DFT results

Crystal, Symmetry, Case, Functional, Result
fluorite-type CoSi2, -, "biaxially strained by -2.25% in the (111) plane, cell otherwise fixed", DFT-PBEsol, ⟨dNN⟩ 2.261 Å; shortest Co nearest-neighbour distance 2.261 Å; longest Co bond length in the first coordination shell 2.281 Å
MgO2Zn, No. 26, "ε = +1.6% along [100], all other strain components zero", DFT-PBEsol, ⟨dNN⟩ 1.979 Å; shortest O nearest-neighbour distance 1.975 Å; longest O bond length in the first coordination shell 1.997 Å
GePt2Si, No. 11, "biaxially strained by +3% in the (010) plane, cell otherwise fixed", DFT-PBEsol, ⟨dNN⟩ 2.466 Å; shortest Si nearest-neighbour distance 2.424 Å; longest Si bond length in the first coordination shell 3.022 Å
Co5NiTa2Ti2, No. 99, "ε = +2% along [001], all other strain components zero", DFT-PBEsol, ⟨dNN⟩ 2.537 Å; shortest Ni nearest-neighbour distance 2.468 Å; longest Ni bond length in the first coordination shell 2.582 Å
O6PbSn2Sr, No. 123, in the SrCaSn2O6 lattice, DFT-PBE, ⟨dNN⟩ 2.208 Å; ⟨d⟩ from the Pb site to its 12 NNs 2.908 Å
O3Sb2, -, isolated sheet, DFT-PBEsol, ⟨dNN⟩ 1.978 Å; height difference Δz between the highest and lowest atoms 2.563 Å; lattice parameter a 4.180 Å; lattice constant b 17.96 Å; ⟨d⟩ from the Sb site to its 3 NNs 2.052 Å
Ge2NbTi, No. 65, "[010], [001] shear strain component = +3.6%", DFT-PBEsol, ⟨dNN⟩ 2.596 Å; shortest Ti nearest-neighbour distance 2.576 Å; longest Ti bond length in the first coordination shell 2.576 Å
HfSTe, No. 186, in the MoSTe lattice, PBE+D3(BJ), ⟨dNN⟩ 2.608 Å; ⟨d⟩ from the Hf site to its 6 NNs 2.680 Å
ZrVN2, Pmmn, on the lattice of ZrTiN2, DFT-PBE, ⟨dNN⟩ 2.174 Å; ⟨d⟩ from the V site to its 6 NNs 2.155 Å
AsBiGaIn, No. 25, in the InGaAsSb lattice, DFT-PBE, ⟨dNN⟩ 2.611 Å; ⟨d⟩ from the Bi site to its 4 NNs 2.776 Å
H2RbTl, No. 123, in the CsRbH2 lattice, DFT-PBEsol, ⟨dNN⟩ 3.124 Å; ⟨d⟩ from the Tl site to its 8 NNs 3.108 Å
C15 Co2Nb, No. 227, "biaxially strained by +2% in the (001) plane, cell otherwise fixed", DFT-PBE, ⟨dNN⟩ 2.531 Å; shortest Nb nearest-neighbour distance 2.795 Å; longest Nb bond length in the first coordination shell 2.948 Å
MoS2Se2W, No. 187, "biaxially strained by +3.6% in the (0001) plane, cell otherwise fixed", PBE+D3(BJ), ⟨dNN⟩ 2.495 Å; shortest Se nearest-neighbour distance 2.545 Å; longest Se bond length in the first coordination shell 2.545 Å
GaPbTa6, No. 200, in the V6GaPb lattice, DFT-PBE, ⟨dNN⟩ 2.497 Å; mean first-shell distance at the Ta site 2.413 Å
CN2Nb2Ti, No. 44, "ε = +2.25% along [001], all other strain components zero", DFT-PBEsol, ⟨dNN⟩ 2.151 Å; shortest Nb nearest-neighbour distance 2.170 Å; longest Nb bond length in the first coordination shell 2.250 Å
Cl3In, -, isolated sheet, DFT-PBEsol, ⟨dNN⟩ 2.529 Å; height difference Δz between the highest and lowest atoms 2.895 Å; lattice parameter a 6.441 Å; ⟨d⟩ from the Cl site to its 2 NNs 2.529 Å